Simulation summary

| crystal | space group | case | method | result |
|---|---|---|---|---|
| BaSr3Rh2H10 | Pmm2 | - | DFT-r2SCAN | atomic volume 14.4 Å^3/atom |
| Mg5HfAu6 | P-1 | - | DFT-PBEsol | N(E) within ~0.4 eV of E_F 0.364 states/eV per atom |
| CrMn2Si | P4/mmm | - | MACE-MPA-0 (machine-learned potential) | formation energy from the elements -0.30 eV atom⁻¹ |
| Co3Pt2Al | P4/mmm | (110) surface, 7.6 Å film | DFT-PBEsol | total magnetic moment per atom 0.83 Bohr magnetons per atom |
| MgCuS2 | P3m1 | (11-20) surface, 7.6 Å film | DFT-PBEsol | surface energy σ 0.49 J/m2 |
| YPd2ZnGa2 | P-3m1 | (11-20) surface, 8.5 Å film | DFT-HSE06 | theoretical bandgap 0.00 eV |
| Ta2Se3 | P2_1/m | (010) surface, 5.0 Å film | HSE12 | theoretical bandgap 1.19 eV |
| Ti4Ta2C5 | C2/m | - | DFT-HSE06 | theoretical bandgap 0.00 eV |